First-principles data

Calculations on Ta2MoS6 in Cm, #8 with r2SCAN+rVV10 yield a theoretical density of 6.32 g/cm³, a ΔE vs. competing phases of 15 meV/atom, an E_coh of 5.69 eV per atom and an electronic DOS g(E_F) of 0.42 per eV per atom.
Calculations on the (10-10) surface of SrAg5 in P6/mmm with r²SCAN yield an adsorption energy E_ads of H at the r2SCAN level of -0.44 eV, an OOH adsorption energy (r2SCAN) of 1.427 eV and a difference in adsorption energy (H minus OOH) at the r2SCAN level of -1.86 eV.